At the HSEsol level, rhombohedral PdIn32Sn8S31 (space group R3) shows a theoretical direct gap E_g^dir of 2.39 eV, a theoretical band gap including spin-orbit coupling of 2.33 eV, a mass density of 5.09 g/cm^3 and a formation energy ΔE_cp relative to the most competing phases of 17 meV/atom.

At the HSE06 hybrid DFT level, InAl11O17 (space group P63/mmc) shows a theoretical direct gap E_g^dir of 4.80 eV and a theoretical band gap including spin-orbit coupling of 4.72 eV.

At the HSE06 hybrid DFT level, Bi4GaGe4O14(AsO4) (space group Pm) shows a theoretical direct gap E_g^dir of 4.38 eV, a theoretical band gap including spin-orbit coupling of 4.21 eV, a mass density of 5.99 g/cm^3 and a formation energy ΔE_cp relative to the most competing phases of 29 meV/atom.

At the HSE06 hybrid DFT level, orthorhombic BaCaTi2O6 (space group Pmc21) shows a theoretical direct gap E_g^dir of 3.86 eV.